First-principles data

At the r2SCAN level, Ca4YScTe6 (C2/m) shows a mean distance from the Te site to its 6 nearest neighbours of 3.120 Å.

At the r2SCAN level, MgZnPbSnTe<sub>4</sub> (P2/m) shows a mean distance from the Te site to its 6 nearest neighbours of 3.084 Å.

According to r2SCAN, YSc<sub>2</sub>In<sub>3</sub>Te<sub>6</sub> (C2/m) has a mean distance from the Te site to its 6 nearest neighbours of 3.194 Å.